{"formula": "N vacancy near the pseudomorphic Al0.25Ga0.75N/GaN(0001) interface", "case": "1.0 Å into the Al0.25Ga0.75N from interface 1, the Ga face, (0001), of GaN against Al0.25Ga0.75N, at a site bonded to 4 Ga", "xc": "TASK", "remark": "one site in one model; the same calculation in HSE06 missed its lab check", "effective correlation energy U (charge +2) [eV]": -0.17, "effective correlation energy U (charge +1) [eV]": 2.82, "effective correlation energy U (charge 0) [eV]": 0.04}
{"formula": "YRu2Si2", "sg": "I4/mmm", "case": "r2SCAN structure", "xc": "r2SCAN + spin-orbit coupling", "mean Fermi velocity [×10⁵ m/s]": 5.94}
{"formula": "Si(100)-2×1 saturated with one NH2 and one H per dimer (NH2 groups aligned on one side of the row)", "case": "band of the Si-H stretch of SiH bonded to three Si (4 modes per cell), 1.2 nm² cell", "xc": "r2SCAN+rVV10", "harmonic wavenumber of the band's lowest mode [cm-1]": 2121, "harmonic wavenumber of the band's highest mode [cm-1]": 2127}
{"formula": "single gas-phase pair of neutral Te and Ta atoms", "case": "lowest electronic state found, positive if the Ta end is positive", "xc": "scalar-relativistic r2SCAN", "dipole moment (1.5 Å apart) [D]": 0.05, "dipole moment (1.6 Å apart) [D]": 0.99, "dipole moment (1.8 Å apart) [D]": 2.00, "dipole moment (2 Å apart) [D]": 2.43, "dipole moment (2.2 Å apart) [D]": 2.86}
{"formula": "reaction AsHI(g) → AsI(g) + H(g)", "xc": "CCSD(T)//ωB97X-D3(BJ)", "remark": "not checked against measurements", "bond dissociation energy at 0 K [eV]": 2.72}
{"formula": "Cu1 Nb1 Te2", "sg": "P21/m, #11", "case": "r2SCAN structure, axes b < a < c", "xc": "LAK + Boltzmann transport with a constant relaxation time", "remark": "the same calculation in r2SCAN missed its lab check on Hall coefficients for a constant mean free path; so anisotropic that a polycrystal's value can lie far from the mean", "ordinary weak-field Hall coefficient at 295 K (negative if electron-like) (averaged over directions) [×10⁻¹⁰ m³/C]": 3.21}
{"formula": "single gas-phase pair of neutral Ca and Ta atoms", "case": "lowest electronic state found, relative to the separate atoms", "xc": "scalar-relativistic r2SCAN", "remark": "not checked against measurements; lacks spin-orbit coupling, which matters here", "interaction energy (1.6 Å apart) [eV]": 10.22, "interaction energy (1.8 Å apart) [eV]": 3.808, "interaction energy (2 Å apart) [eV]": 1.096, "interaction energy (2.2 Å apart) [eV]": -0.152, "interaction energy (2.4 Å apart) [eV]": -0.756}
{"formula": "an isolated pair of neutral Mg and Ta atoms", "case": "lowest electronic state found, relative to the separate atoms", "xc": "scalar-relativistic PBE0", "remark": "not checked against measurements", "interaction energy (0.25 Å apart) [eV]": 8332.1, "interaction energy (0.3 Å apart) [eV]": 5292.2, "interaction energy (0.35 Å apart) [eV]": 3517.7, "interaction energy (0.4 Å apart) [eV]": 2439.2, "interaction energy (0.45 Å apart) [eV]": 1742.7, "interaction energy (0.5 Å apart) [eV]": 1266.0}
{"formula": "reaction RuOCl3(g) → RuOCl2(g) + Cl(g)", "xc": "r2SCAN-D4//ωB97X-D3(BJ)", "remark": "not checked against measurements; a ground state's spin is unsure", "bond dissociation energy at 0 K [eV]": 2.69}
{"formula": "4H-SiC", "sg": "P63mc, #186", "case": "(Al_{Si}–V_{C}) defect complex, 4H polytype, charge -2, spin 1/2, on the hexagonal site of Si and the quasi-cubic site of C, about Cs symmetry, nucleus: C with 4 Si at 1.87 to 1.94 Å, 1.94 Å from the atom with the most spin, mean of 2 alike", "xc": "DD-PBE0 on HSE06 geometries", "isotropic ¹³C hyperfine coupling a [MHz]": 33.0, "axial ¹³C hyperfine coupling b (A∥ = a + 2b) [MHz]": 7.41, "net spin on the atom (in its Voronoi cell) [electrons]": 0.074}
{"formula": "the reaction CH3CH2CH* → CH3CH2C* + H* on Ni/Si-terminated NiSi(010) (axes b < a < c)", "xc": "rev-vdW-DF2", "remark": "not checked against measurements", "reaction energy (each species adsorbed separately) [eV]": 0.23}
{"formula": "hexagonal BN", "case": "(V_{B}–H_{i}) defect complex, at the measured lattice, charge -1, spin 1/2, about C2v symmetry, nucleus: B with 3 N at 1.39 to 1.47 Å, 1.39 Å from the atom with the most spin, mean of 2 alike", "xc": "r2SCAN on HSE06 geometries", "quadrupole coupling eQVzz/h of ¹¹B [MHz]": 3.64, "net spin on the atom (in its Voronoi cell) [electrons]": -0.006}
{"formula": "an O vacancy in amorphous In-Ga-Zn oxide (In:Ga:Zn = 2:1:2)", "case": "161-atom sample no. 6", "xc": "HISS", "remark": "a learned potential made the glass; not checked against measurements; the highest saddle's energy is only estimated; corrected for the glass's own relaxation", "long-range migration barrier from the deepest site (charge +2) [eV]": 1.70}
{"formula": "S substituting for Ni at the metastable form of the coincidence interface of NiAl(110) with N-terminated wurtzite AlN(000-1)", "case": "one solute atom per 0.93 nm², matched at 8:11 surface cells, rotated by 12.4°, AlN strained by 3.7% and -2.7%", "xc": "r2SCAN", "remark": "not checked against measurements; an idealized interface, with no sites tried inside the AlN; the clean interface may be only metastable; a lower, rearranged form isn't counted; the conductor would break within itself first; the fracture surfaces are metastable; includes a transfer of charge that parted faces wouldn't have", "free-surface segregation energy from a substitutional site in bulk NiAl (negative if bound) (solute on the AlN fracture surface) [eV]": -4.35}
{"formula": "the first transition state in the aqueous cleavage of the Ge-O bond of Ge(OGeH3)(OH)2-OGeH3 (a cluster model of GeO2) by HF", "case": "3 further explicit waters, etchant at 1 mol/L, associative path; at this point: Ge-F forms and 2 H transfers", "xc": "B3LYP-D4/C-PCM", "Ge-O distance (bond to the leaving group) [Å]": 1.775, "magnitude of the imaginary frequency [cm-1]": 151, "Ge-F distance (forming bond) [Å]": 2.327, "angle between the forming bond and the bond to the leaving group [degrees]": 82}
{"formula": "monoclinic HfO2", "sg": "P21/c", "case": "interstitial B, net spin 0 μB at charge +3 and 1 μB at charge +2, in a metastable form at charge +3", "xc": "HSE06", "remark": "one charge is never the lowest (negative U); the host also self-traps holes; such values missed their lab check", "emission width at 0 K (hole capture at charge +2) [eV]": 0.70}
{"formula": "the reaction Mo(PF2)2(PF3)2* → Mo(PF2)(PF3)2* + PF2* on Mo(110)", "xc": "RPBE//rev-vdW-DF2", "remark": "an earlier saddle may be higher", "activation barrier from the adsorbed reactant [eV]": 0.59}
{"formula": "alpha-Ga2O3", "sg": "R-3c, #167", "case": "point defect Ta_{i}", "xc": "HSE06", "remark": "a lower state may be missing; spin-orbit coupling matters here, and is left out; less sure for a partly filled d or f shell; an unsure finite-size correction; the host's gap may be too narrow; this method missed its lab check", "transition level above valence band (+5/+3) [eV]": 3.21, "transition level below conduction band (+5/+3) [eV]": 1.43}
{"formula": "a-In–Ga–Zn–O with cation ratio In:Ga:Zn = 4:2:3", "case": "O atom (bonded to 4 In; to 3 In without the defect; 2.69 Å from the defect) at an O vacancy holding one H (charge -1; as H on metal; the missing O was bonded to 3 In; nearest metals In at 1.7 Å, In at 2.1 Å, In at 2.3 Å, Ga at 3.0 Å and Zn at 3.1 Å)", "xc": "r2SCAN", "remark": "not checked against measurements; a learned potential made the glass; it may ionize in a larger cell; metals trap two of the electrons, and in HSE06 such forms are almost never as stable as charge +1; without the cell's charged background, about 0.2 eV higher per unit of positive charge; with the core hole its sign may differ", "initial-state O 1s binding-energy shift (relative to its element's mean in the defect-free film) [eV]": -0.06, "initial-state O 1s binding-energy shift (relative to the same atom without the defect) [eV]": 0.54}
{"formula": "a single Ir adatom at a B step (with a triangular microfacet), with Cu in every second site of its edge, of Ir(111)", "xc": "transition-state theory on PBEsol with r2SCAN+rVV10's prefactor", "remark": "the same calculation in r2SCAN+rVV10 missed its lab check on barriers; the adatom is metastable, as it's lower once it enters or rearranges the surface; the added element's arrangement is assumed", "rate per path of hopping along the step's foot (25 °C) [s⁻¹]": 2.8, "rate per path of hopping along the step's foot (100 °C) [s⁻¹]": 650, "rate per path of hopping along the step's foot (250 °C) [s⁻¹]": 320000, "rate per path of hopping along the step's foot (400 °C) [s⁻¹]": 9.9e+06}
{"formula": "the gas-phase reaction SnMe3(OH) → SnMe3 + OH", "xc": "a collision-limit estimate on ωB97M(2)//PBE0-D3(BJ)", "remark": "not checked against measurements", "log10 of an upper bound on the high-pressure rate constant in s⁻¹ (200 °C)": -27.4, "log10 of an upper bound on the high-pressure rate constant in s⁻¹ (300 °C)": -19.6, "log10 of an upper bound on the high-pressure rate constant in s⁻¹ (400 °C)": -14.2}
{"formula": "aluminum at a Σ = 17 (410)[001] symmetrical tilt boundary in an fcc copper bicrystal", "case": "substituting for Cu 2.2 Å from the boundary plane, one solute atom per 0.79 nm²", "xc": "r2SCAN", "remark": "this method missed its lab check", "segregation energy from a substitutional site in bulk Cu (negative if bound) [eV]": 0.02}
{"formula": "Ga interstitial in hydrogenated amorphous silicon (a-Si:H, 10 at.% H)", "case": "charge +1, mean over cells' lowest sites", "xc": "r2SCAN", "remark": "a learned potential made the glass", "net spin moment [μB]": 0}
{"formula": "attack of aqueous F⁻, accompanied by NH4⁺, on SiO2 (modeled by the SiF3-OSi(OH)3 cluster) with rupture of the Si–O bond", "case": "3 further explicit waters, etchant at 1 mol/L, its parts already together, associative path", "xc": "LC-ωPBE-D3(BJ)/SMD//B3LYP-D4", "remark": "this method missed its lab check", "Gibbs energy barrier at 25 °C (largest rise from the reactants or any minimum reached first) [kJ/mol]": 36.4, "log10 of the Eyring rate per bond in s⁻¹ (25 °C, 1 mol/L of preassociated etchant)": 6.4}
{"formula": "unsupported 7-cation-layer ZrO2 (100) slab cleaved from the tetragonal P42/nmc phase", "case": "indexed on a 3.6 × 3.6 × 5.2 Å cell, bare", "xc": "HSE06 on r2SCAN+rVV10 geometries", "remark": "not checked against measurements; the k-mesh can miss a band edge", "electron affinity (from the bulk band edge, mean of both faces) [eV]": 1.09}
{"formula": "wurtzite CoO(0001) with 5.7 bridging OH per nm² (a model of cobalt's native oxide)", "case": "reaction Ru(tmm)(CO)3 → C7H5O3Ru* + H* (by C-H scission, and then H2O leaves to the gas; Ru(tmm)(CO)3 = tricarbonyl(trimethylenemethane)ruthenium) at a full inhibitor layer of acetic acid (bound by AcOH + OH* → C2H3O2* + H2O; 5.7 per nm²), less one molecule per cell,, 1.40 nm² cell", "xc": "HSE06-D3(BJ)//r2SCAN+rVV10", "remark": "not checked against measurements", "reaction energy (from the separated reactants to the adsorbed products) [eV]": 0.47, "reaction energy (from the separated reactants to the separated products) [eV]": 1.32}
{"formula": "C1 Ta1", "sg": "Fm-3m, #225", "case": "vacancy-assisted nickel migration, on C's site, paired with a vacancy of C", "xc": "r2SCAN", "Bader charge of Ni (in the lowest state) [e]": -1.28, "magnetic moment of Ni (in the lowest state) [μB]": 0.0, "relaxation volume (in the lowest state) [Å³]": 6.2, "shortest Ni-Ta distance (in the lowest state) [Å]": 2.37}
{"formula": "polar Pca2₁ phase of ZrO2 with 3.12 cat.% Zn and compensating vacancies on 1.56% of O sites", "case": "(111) film at +2% biaxial strain, one quasi-random Zr31ZnO63 cell, single domain, axis 1 the long one and 3 along the polarization as counted from fluorite", "xc": "r2SCAN", "remark": "not checked against measurements", "elastic constant C44 [GPa]": 69, "elastic constant C55 [GPa]": 49, "elastic constant C66 [GPa]": 85}
{"formula": "third TS in the Si-Ge bond-breaking reaction between HF2⁻(aq) and the SiGe model cluster SiH3-GeH3", "case": "3 further explicit waters, etchant at 1 mol/L, associative path; at this point: 2 H transfers", "xc": "B3LYP-D4/C-PCM", "Si-Ge distance (bond to the leaving group) [Å]": 3.660, "magnitude of the imaginary frequency [cm-1]": 1296}
{"formula": "bare W(110)", "case": "N atom (in C8H23N4Zr; bonded to 2 C and Zr, and to W of the surface; one of 2 alike) of reacted Zr(NMe2)4 (split into C8H23N4Zr (on W) and H (on W)), coverage 0.88 per nm²", "xc": "r2SCAN on r2SCAN+rVV10 geometries", "remark": "other products may be lower", "Bader charge of N (ground state) [e]": -1.28, "Bader charge of N (with the core hole, counting its charge) [e]": -1.22, "adsorbate's gain of Bader electrons with the core hole (which overstates the charge transfer)": 0.65}
{"formula": "pristine InP(110)", "case": "reaction PH2C(CH3)3(g) → PHC(CH3)3* + H* (dissociative adsorption; PHC(CH3)3 goes to the In atom and H to the P atom) at two bonded surface atoms (bare In and bare P), 1.47 nm² cell", "xc": "r2SCAN+rVV10", "length of the new P-In bond in the product [Å]": 2.53, "length of the new H-P bond in the product [Å]": 1.42}
{"formula": "a shorted capacitor of polar (Pca21) Hf0.5Zr0.5O2 (001) between Ir(110) electrodes", "case": "8 cation planes thick, ordered alloy, fcc Ir strained to fit the film, abrupt single-domain model, polarization counted from cubic fluorite", "xc": "PBEsol on r2SCAN+rVV10 geometries", "remark": "not checked against measurements", "out-of-plane electric field in the film (negative if it opposes the polarization) [MV/cm]": 0.5}